First-principles data

ordered Pb2TeBr0.5Cl1.5 (Cm, #8) by MS-B86bl (remark: doubtful: it includes the strain energy of another functional's geometry) → ΔH_mix relative to Pb2TeBr2 (R-3m) and Pb2TeCl2 (R-3m) -0.414 meV atom⁻¹